| Formula | Space group | System | Method | Remark | Result |
|---|---|---|---|---|---|
| In2Si2O7 (indium disilicate) | C2/m | - | DFT (PBEsol) | - | calculated energy gap 2.85 eV |
| GeSi3 | P-4m2 | - | GW (G0W0@LDA) | - | calculated energy gap 0.90 eV |
| SnZrBa2O6 | Pmmm | constrained to the Ba2TiSnO6 lattice | DFT (PBE) | - | nearest-neighbor distance averaged over all atoms 2.216 Å; average Zr-site bond length (5 nearest neighbors) 2.060 Å |
| CdHgCo2 | Fm-3m | - | revTPSS | not the ground state | net magnetic moment μ 0.00 μ_B/atom |
| AlYLa2O6 | P3m1 | - | DFT (PBE) | - | hole eff. mass (directional harmonic avg.) 4.308 mₑ |
| Sc4InN5 | Immm | +1.6% biaxial strain in the (010) plane, other dimensions held | PET-OMat-S (machine-learned potential) | - | elastic strain energy 7.961 meV/atom; mean in-plane stress (negative in compression) 6.448 GPa |
| NbTaGe2 | P4/mmm | - | DFT-LDA | without LO-TO splitting | ω_max(Γ) 276 cm⁻¹ |
| CuCo | P63/mmc | - | MACE-MPA-0 (machine-learned potential) | - | K0 170 GPa |
| Zn5Mg3O8 | P3m1 | ordered P3m1 structure with 25% unlike-atom pairs | DFT (PBEsol) | - | total energy with respect to the P3m1 configuration with 38% unlike-atom pairs 1.701 meV/atom |
| V2MgO4 | I41/amd | - | r2SCAN meta-GGA | - | net magnetic moment μ 0.00 μ_B/atom |
| GaAl2B3N6 | Cm | +3% uniaxial strain along [100], other dimensions held | HSE06@PBE | - | calculated energy gap 5.31 eV |
| Hf2Ti3N5 | I4/mmm | - | rSCAN | - | volume 10.4 Å³ per atom |